First-principles data

Q: What does rVV10 give for monoclinic Pb₃SnF₄Br₄ (Cm, No. 8) (+1.6% axial strain along [010] at fixed cross-section)?
A: The minimum optical phonon frequency ω_min at the Γ point (imaginary modes negative) is 33.48 cm⁻¹.